Calculated properties

crystal & case & theory & remark & charge state with the lowest formation energy at every Fermi level in the GaN gap [e] \\
\hline
O_N near the interface of pseudomorphic Al0.25Ga0.75N on GaN(0001) & 3.4 Å into the Al0.25Ga0.75N from interface 1, the Ga face, (0001), of GaN against Al0.25Ga0.75N & HSE & one site in one model; shallow levels aren't counted & 1 \\